First-principles data

| Compound | Symmetry | Case | Theory | Remark | Result |
|---|---|---|---|---|---|
| stannite-type Cu2ZnSnS4 | - | - | N12 | - | lowest optical phonon at the zone centre (negative if imaginary) 79.08 cm⁻¹ |
| Cu3AsSe4 | I-42m | +3% shear strain between [110] and [001] | r²SCAN | - | lowest optical phonon at the zone centre (negative if imaginary) 62.07 cm⁻¹ |
| tetragonal SrCuSeF | P4/nmm | +2% strain applied along the [110] axis | r²SCAN | - | lowest optical phonon at the zone centre (negative if imaginary) 35.31 cm⁻¹ |
| α′-Ag3In | Pm-3m | -1% uniaxial strain along [111] | BEEF-vdW | doubtful: the k-mesh, or the interpolation on it, may be too coarse | lowest optical phonon at the zone centre (negative if imaginary) 82.84 cm⁻¹ |
| tetragonal Rh-Cu-Ga compound RhCuGa2 | I-4m2 | same cell size and shape as CoCuGa2 | GGA-PBEsol | - | lowest optical phonon at the zone centre (negative if imaginary) 116.2 cm⁻¹ |
| rhombohedral Cd2YSbO6 | R3 | - | r²SCAN | - | lowest optical phonon at the zone centre (negative if imaginary) 89.42 cm⁻¹; mean electronic relative permittivity 4.175; long-wavelength refractive index (mean over directions) 2.043; birefringence (extraordinary less ordinary index) -0.054 |
| hexagonal TiP (titanium phosphide) | P-6m2 | - | r²SCAN | - | lowest optical phonon at the zone centre (negative if imaginary) 315.8 cm⁻¹ |
| trigonal Cu-In-Sn-Bi compound CuIn2SnBi | P3m1 | same cell size and shape as AuIn2SnBi | GGA-PBEsol | - | lowest optical phonon at the zone centre (negative if imaginary) 44.76 cm⁻¹ |